Computed values

Formula  Case  Functional  Remark  Energy of the highest filled state with respect to the polar Pca2_1 film's, with the anions as the alignment reference [eV]  ΔEC relative to the polar Pca21 film (aligned at the anions) [eV]
Hf₀.₅Zr₀.₅O₂:Ca (Pca2₁, 3.12% cation-site substitution, 1.56% of O sites vacant for charge balance)  -1% biaxial strain relative to the polar phase's (001) plane, lowest-energy orientation for this phase, one Zr₁₆Hf₁₅CaO₆₃ SQS cell  HSE06 on r2SCAN+rVV10 geometries  not checked against measurements  0.00  0.00
Ti-doped tetragonal ZrO₂ (P42/nmc) with 6.25% of the cation sites substituted  +1% biaxial strain relative to the polar phase's (001) plane, lowest-energy orientation for this phase, one Zr₃₀Ti₂O₆₄ SQS cell  HSE06 on r2SCAN+rVV10 geometries  not checked against measurements; the tetragonal cell is distorted, and is tetragonal only on average  -0.16  0.34
P21/c monoclinic phase of ZrO₂ with Sc dopants at 6.25% of cation sites and charge-neutralizing O vacancies at 1.56% of sites  +1% biaxial strain relative to the polar phase's (111) plane, lowest-energy orientation for this phase, one Zr₃₀Sc₂O₆₃ SQS cell  HSE06 on r2SCAN+rVV10 geometries  not checked against measurements  -0.24  -0.16
P21/c monoclinic phase of HfO₂ with Ba dopants at 3.12% of cation sites and charge-neutralizing O vacancies at 1.56% of sites  -1% biaxial strain relative to the polar phase's (111) plane, lowest-energy orientation for this phase, one Hf₃₁BaO₆₃ SQS cell  HSE06 on r2SCAN+rVV10 geometries  not checked against measurements  0.00  0.08
antipolar orthorhombic (Pbca) Hf0.5Zr0.5O2 with La on 6.25% of the cation sites and compensating vacancies on 1.56% of the O sites  clamped to the polar phase's (111) plane at +1% biaxial strain, in its own lowest orientation, one quasi-random Hf15Zr15La2O63 cell  HSE06 on r2SCAN+rVV10 geometries  not checked against measurements  -0.06  0.16
HfO₂, tetragonal, S.G. P42/nmc  epitaxially strained to the (111) plane of the polar phase at 0% biaxial strain, in its own lowest-energy orientation  HSE06 on r2SCAN+rVV10 geometries  not checked against measurements  -0.16  0.05
antipolar orthorhombic (Pbca) Hf0.5Zr0.5O2 with Gd on 6.25% of the cation sites and compensating vacancies on 1.56% of the O sites  clamped to the polar phase's (111) plane at -3% biaxial strain, in its own lowest orientation, one quasi-random Hf15Zr15Gd2O63 cell  HSE06 on r2SCAN+rVV10 geometries  not checked against measurements; 4f levels left out  -0.08  -0.09
non-polar orthorhombic (Pbcn) HfO2 with Mg on 3.12% of the cation sites and compensating vacancies on 1.56% of the O sites  clamped to the polar phase's (001) plane at -2% biaxial strain, in its own lowest orientation, one quasi-random Hf31MgO63 cell  HSE06 on r2SCAN+rVV10 geometries  not checked against measurements  -0.35  -0.22
P21/c ZrO₂  epitaxially strained to the (111) plane of the polar phase at -3% biaxial strain, in its own lowest-energy orientation  HSE06 on r2SCAN+rVV10 geometries  not checked against measurements  -0.06  -0.11
antipolar orthorhombic (Pbca) ZrO2 with Mg on 3.12% of the cation sites and compensating vacancies on 1.56% of the O sites  clamped to the polar phase's (001) plane at -3% biaxial strain, in its own lowest orientation, one quasi-random Zr31MgO63 cell  HSE06 on r2SCAN+rVV10 geometries  not checked against measurements  -0.18  -0.09
cerium-doped Hf₀.₅Zr₀.₅O₂, orthorhombic, space group Pbcn (No. 60), 6.25% cation-site doping  +2% biaxial strain relative to the polar phase's (111) plane, lowest-energy orientation for this phase, one Hf₁₅Zr₁₅Ce₂O₆₄ SQS cell  HSE06 on r2SCAN+rVV10 geometries  not checked against measurements  -0.21  -0.09
antipolar orthorhombic Pbca ZrO₂ with a barium cation fraction of 3.12% and a compensating oxygen-vacancy concentration of 1.56% of O sites  -1% biaxial strain relative to the polar phase's (111) plane, lowest-energy orientation for this phase, one Zr₃₁BaO₆₃ SQS cell  HSE06 on r2SCAN+rVV10 geometries  not checked against measurements  -0.08  -0.03
monoclinic (P21/c) Hf0.5Zr0.5O2 with Ge on 6.25% of the cation sites  clamped to the polar phase's (001) plane at -3% biaxial strain, in its own lowest orientation, one quasi-random Hf15Zr15Ge2O64 cell  HSE06 on r2SCAN+rVV10 geometries  not checked against measurements  0.06  -0.16
antipolar orthorhombic Pbca HfO₂ with a strontium cation fraction of 3.12% and a compensating oxygen-vacancy concentration of 1.56% of O sites  0% biaxial strain relative to the polar phase's (001) plane, lowest-energy orientation for this phase, one Hf₃₁SrO₆₃ SQS cell  HSE06 on r2SCAN+rVV10 geometries  not checked against measurements  -0.07  0.55
antipolar orthorhombic Pbca Hf₀.₅Zr₀.₅O₂ with a magnesium cation fraction of 3.12% and a compensating oxygen-vacancy concentration of 1.56% of O sites  -2% biaxial strain relative to the polar phase's (001) plane, lowest-energy orientation for this phase, one Zr₁₆Hf₁₅MgO₆₃ SQS cell  HSE06 on r2SCAN+rVV10 geometries  not checked against measurements  -0.16  0.01
tetragonal (P42/nmc) phase of ZrO₂ doped with Ca on 3.12% of cation sites, with 1.56% of the O sites vacant for charge compensation  +3% biaxial strain relative to the polar phase's (111) plane, lowest-energy orientation for this phase, one Zr₃₁CaO₆₃ SQS cell  HSE06 on r2SCAN+rVV10 geometries  not checked against measurements; the tetragonal cell is distorted, and is tetragonal only on average  0.02  0.17
polar orthorhombic (Pca21) ZrO2 with Y on 6.25% of the cation sites and compensating vacancies on 1.56% of the O sites  clamped to the polar phase's (111) plane at -3% biaxial strain, in its own lowest orientation, one quasi-random Zr30Y2O63 cell  HSE06 on r2SCAN+rVV10 geometries  not checked against measurements  0.00  0.00
polar orthorhombic (Pca21) ZrO2 with Si on 6.25% of the cation sites  clamped to the polar phase's (001) plane at -1% biaxial strain, in its own lowest orientation, one quasi-random Zr30Si2O64 cell  HSE06 on r2SCAN+rVV10 geometries  not checked against measurements  0.00  0.00
ZrO₂:Gd (Pca2₁, 6.25% cation-site substitution, 1.56% of O sites vacant for charge balance)  0% biaxial strain relative to the polar phase's (001) plane, lowest-energy orientation for this phase, one Zr₃₀Gd₂O₆₃ SQS cell  HSE06 on r2SCAN+rVV10 geometries  not checked against measurements; 4f levels left out  0.00  0.00
tetragonal (P42/nmc) Hf0.5Zr0.5O2 with Sc on 6.25% of the cation sites and compensating vacancies on 1.56% of the O sites  clamped to the polar phase's (001) plane at -2% biaxial strain, in its own lowest orientation, one quasi-random Hf15Zr15Sc2O63 cell  HSE06 on r2SCAN+rVV10 geometries  not checked against measurements  -0.07  0.54
tetragonal (P42/nmc) phase of Hf₀.₅Zr₀.₅O₂ doped with Y on 6.25% of cation sites, with 1.56% of the O sites vacant for charge compensation  +1% biaxial strain relative to the polar phase's (001) plane, lowest-energy orientation for this phase, one Hf₁₅Zr₁₅Y₂O₆₃ SQS cell  HSE06 on r2SCAN+rVV10 geometries  not checked against measurements; the tetragonal cell is distorted, and is tetragonal only on average  -0.07  0.74
monoclinic (P21/c) HfO2 with Ce on 6.25% of the cation sites  clamped to the polar phase's (111) plane at -2% biaxial strain, in its own lowest orientation, one quasi-random Hf30Ce2O64 cell  HSE06 on r2SCAN+rVV10 geometries  not checked against measurements; the monoclinic phase is strongly distorted  -0.12  -0.05
monoclinic (P21/c) ZrO2 with Al on 6.25% of the cation sites and compensating vacancies on 1.56% of the O sites  clamped to the polar phase's (001) plane at 0% biaxial strain, in its own lowest orientation, one quasi-random Zr30Al2O63 cell  HSE06 on r2SCAN+rVV10 geometries  not checked against measurements  -0.03  0.01
titanium-doped HfO₂, orthorhombic, space group Pbcn (No. 60), 6.25% cation-site doping  -1% biaxial strain relative to the polar phase's (001) plane, lowest-energy orientation for this phase, one Hf₃₀Ti₂O₆₄ SQS cell  HSE06 on r2SCAN+rVV10 geometries  not checked against measurements  -0.38  0.16